{"formula": "adsorbed MoF3 on the Mo–Si-terminated t-MoSi2(110) surface (t = tetragonal)", "xc": "rev-vdW-DF2", "zero-point energy change on adsorption [eV]": 0.03, "net Bader charge on the adsorbate [e]": -0.79, "work function change on adsorption (one adsorbate per 1.25 nm²) [eV]": 1.00, "highest harmonic wavenumber of the adsorbate [cm-1]": 600}